Calculated properties

According to harmonic transition-state theory on rev-vdW-DF2, the reaction Ru(CH3)Cp(CO)* → Ru(CH3)(CO)* + (Cp)* on Ru(0001) (remark: this method missed its lab check on barriers; DFT didn't follow the whole path) has a log10(k_f/s⁻¹) at 200 °C of 6.7, a log10(k_f/s⁻¹) at 300 °C of 7.8, a log10(k_f/s⁻¹) at 400 °C of 8.6 and a log10 of the reverse rate coefficient in s⁻¹ per surface site at 300 °C, for unit coverages of the reacting species of -0.1.